First-principles data

GeIn₂Te₄ (R3̄m), on the lattice of GeBi2Te4 by r2SCAN+rVV10 -> calculated energy gap 0.00 eV
C₁₂H₄F₄I₂O₂ (P1̄) by r2SCAN+D3(BJ) -> calculated energy gap 1.14 eV
KLaHfTiO6 (F-43m) by r2SCANh -> calculated energy gap 3.71 eV
Ba₄PBiSe (I4mm) by PBEsol -> calculated energy gap 0.30 eV
ZrTiNi2Ge2 (Pmn21), on the lattice of HfZrNi2Ge2 by PBEsol -> calculated energy gap 0.00 eV
AgIn₅ (I4/mcm), at 1 GPa by PBEsol -> calculated energy gap 0.00 eV
TiAlMo5 (Fmm2), at 6 GPa by HSE12 -> calculated energy gap 0.00 eV
Si3Ge5 (R3m) by WC -> calculated energy gap 0.41 eV
C₃H₅NTe₂ (P1̄), at 4 GPa by GW (G0W0 from HSE06) -> calculated energy gap 2.79 eV
Cu₅In₂ (Cccm), on the lattice of Ag5In2 by HSE06 -> calculated energy gap 0.00 eV
TaV₂Si₆ (C222), at 7.5 GPa by PBEsol+DMFT -> calculated energy gap 0.00 eV
BeTe (F-43m), +0.8% biaxial strain in the (111) plane by mBJ -> calculated energy gap 2.64 eV; vs experiment: unstrained BeTe (F-43m): band gap 2.8 eV (indirect)
Cs₃Na₆SbAs₂O₁₂ (I222), +3% shear strain between [010] and [001] by HSE06 -> calculated energy gap 4.63 eV
Cd₃SbCl₃ (Pm) by B3LYP -> calculated energy gap 1.75 eV
Pt3CuAl2 (P3m1), on the lattice of Ni3CuAl2 by PBEsol -> calculated energy gap 0.00 eV
ordered GaTe₀.₅S₀.₅ (P3̄m1), -0.8% uniaxial strain along [1-100] by BEEF-vdW -> calculated energy gap 0.00 eV
PdAgSn₄ (P4/mmm) by HSE06 -> calculated energy gap 0.00 eV
Y3CoO (P4/mbm) by PBEsol+DMFT -> calculated energy gap 0.00 eV
Pb₂Sn₂AsSb₃ (C2), on the lattice of Cd2Sn2AsSb3 by LDA -> calculated energy gap 0.00 eV
K6Fe2O5 (Cm), +0.8% uniaxial strain along [001] by HSE06 -> calculated energy gap 2.69 eV
NbWFe₂Co₈ (P4̄m2), +2.25% biaxial strain in the (100) plane by PBEsol -> calculated energy gap 0.00 eV
C₁₃H₆Se₁₂ (P1̄), on the lattice of C13H6S12 by TM -> calculated energy gap 0.00 eV
HfTi₂Cr₂N₅ (R3m), +0.8% biaxial strain in the (0001) plane by r2SCAN -> calculated energy gap 0.00 eV
RbPbP (P6₃mc) by HSE06 -> calculated energy gap 0.83 eV
GeSi3O8 (Cmmm) by DD-PBE0 -> calculated energy gap 6.98 eV
La₄ZrN₅ (I4/m) by PBEsol -> calculated energy gap 0.00 eV
CuNiO₂ (R3̄m) by HSE06 -> calculated energy gap 0.00 eV; vs experiment: CuNiO2 (phase not stated): band gap 2.4 eV (sol-gel film, grain size 115 nm)
Sc₃AuO₆ (P1̄) by HSEsol -> calculated energy gap 3.44 eV
Cs₂RbAsF₆ (Fm3̄m) by PBEsol+D3(BJ) -> calculated energy gap 4.48 eV
ZrIr₂Co (P4/mmm) by HISS+SOC -> calculated energy gap 0.00 eV
Rb2Ag2HfO4 (C222) by rMS-RPBEl -> calculated energy gap 0.91 eV
CB4Cl6O (R3m) by HSE06 -> calculated energy gap 5.31 eV